Calculated properties

According to r²SCAN, the (11-20) surface of YRhAl4Ge2 (space group R-3m) (8.2 Å film) has a surface formation energy of 1.34 J m⁻².
According to SevenNet-0 (machine-learned potential), the MoTiN(110) surface (space group I4_1md, no. 109) (d_slab = 5.9 Å) has a surface formation energy of 2.12 J m⁻².
At the HSE12s level, the KCs2I3(11-20) surface (space group P-3m1, no. 164) (d_slab = 5.2 Å) (remark: doubtful: it includes the strain energy of another functional's geometry) shows a surface formation energy of 0.13 J m⁻².
According to BEEF-vdW, the IrCs2ClBr5(100) surface (space group I4mm, no. 107) (d_slab = 14.7 Å) (remark: doubtful: it includes the strain energy of another functional's geometry) has a surface formation energy of 0.17 J m⁻².
According to r²SCAN, the ordered Cd0.25Zn0.75S(11-20) surface (space group R3m, no. 160) (d_slab = 5.8 Å) has a surface formation energy of 0.49 J m⁻².
According to GGA-PBEsol, the NiPtSb4(110) surface (space group P2/m, no. 10) (d_slab = 12.6 Å) has a surface formation energy of 0.74 J m⁻².
According to SevenNet-l3i5 (machine-learned potential), the (10-11) surface of CaZn2Bi2 (space group P-3m1) (10.4 Å film) has a surface formation energy of 0.20 J m⁻².
At the GGA-PBEsol level, the (0001) surface of Co4Ni3 (space group P63/m) (4.0 Å film) shows a surface formation energy of 2.39 J m⁻².
At the HSE12 level, the RuMgAs(10-10) surface (space group P-62m, no. 189) (d_slab = 11.6 Å) (remark: doubtful: it includes the strain energy of another functional's geometry) shows a surface formation energy of 1.59 J m⁻².
According to MACE-MPA-0 (machine-learned potential), the BiPd2Ca2(100) surface (space group C2/c, no. 15) (d_slab = 14.6 Å) has a surface formation energy of 0.69 J m⁻².
At the r²SCAN level, the InPd4Pt2(110) surface (space group C2/m, no. 12) (d_slab = 10.7 Å) shows a surface formation energy of 1.78 J m⁻².
At the SevenNet-0 (machine-learned potential) level, the Al5Ni2RuTi2(110) surface (space group P4/mmm, no. 123) (d_slab = 8.2 Å) shows a surface formation energy of 1.63 J m⁻².
According to GGA-PBEsol, the (010) surface of V11Cr (space group Cmmm) (12.5 Å film) has a surface formation energy of 2.73 J m⁻².
According to MS-PBEl, the Ni2YbP2(100) surface (space group I4/mmm, no. 139) (d_slab = 11.5 Å) (remark: doubtful: it includes the strain energy of another functional's geometry) has a surface formation energy of 1.33 J m⁻².
According to SCAN+rVV10, the Ir4Ru(110) surface (space group I4/m, no. 87) (d_slab = 17.1 Å) (remark: doubtful: it includes the strain energy of another functional's geometry) has a surface formation energy of 3.93 J m⁻².
According to GGA-PBEsol, the (101) surface of PdAg4Zn5 (space group P4/mmm) (6.0 Å film) has a surface formation energy of 1.28 J m⁻².
At the GGA-PBEsol level, the AlMo(100) surface (space group P4/nmm, no. 129) (d_slab = 4.8 Å) shows a surface formation energy of 2.80 J m⁻².
According to SCAN+rVV10, the Ag2BeI4(101) surface (space group I-42m, no. 121) (d_slab = 16.7 Å) (remark: doubtful: it includes the strain energy of another functional's geometry) has a surface formation energy of 0.16 J m⁻².
According to rev-vdW-DF2, the (11-20) surface of AuSb (space group R-3m) (4.1 Å film) (remark: doubtful: it includes the strain energy of another functional's geometry) has a surface formation energy of 0.61 J m⁻².
According to vdW-DF3-opt1, the (100) surface of Pd2CuIn (space group I4/mmm) (6.1 Å film) (remark: doubtful: it includes the strain energy of another functional's geometry) has a surface formation energy of 1.55 J m⁻².
At the GGA-PBEsol level, the (110) surface of Ir3PtAl4 (space group P4/mmm) (10.3 Å film) shows a surface formation energy of 2.22 J m⁻².
According to r²SCAN, the BiMnS2Cl(010) surface (space group Pnma, no. 62) (d_slab = 3.8 Å) (remark: not the ground state) has a surface formation energy of 0.28 J m⁻².
At the HSE level, the (11-20) surface of KBiTe2 (space group R-3m) (9.0 Å film) shows a surface formation energy of 0.23 J m⁻².
According to HSE, the AgPd6Fe2(100) surface (space group C2/m, no. 12) (d_slab = 8.1 Å) (remark: doubtful: it includes the strain energy of another functional's geometry) has a surface formation energy of 1.54 J m⁻².